V2CN (P4/mmm), -2.4% equibiaxial strain in (110), other strain components zero
functional: r²SCAN
density of states within about 0.2 eV of the Fermi level: 0.595 states/eV per atom
mean Fermi velocity: 5.005 10⁵ m/s
energy relative to the unstrained cell: 28.75 meV/atom
mean in-plane stress, positive in tension: -23.19 GPa